Calculated properties

EAM (force field) gives Pt3AgCu4 (Pmm2, no. 25) (uniaxially strained by -3% along [010]) an energy relative to the unstrained cell of 2.115 meV/atom and a uniaxial stress, positive in tension of -1.548 GPa. r²SCAN predicts that ordered SrSn0.75Si0.25 (Pmm2, no. 25) (+3% [001] uniaxial strain, lateral dimensions fixed) has a mean distance to the nearest neighbour of 3.154 Å, a shortest distance from Si to its first shell of neighbours of 2.793 Å and a longest distance from Si to its first shell of neighbours of 2.793 Å.